DFT-PBE run on LiAg2TaO4 (C2/c) finished: net magnetic moment = 0.00 μB/atom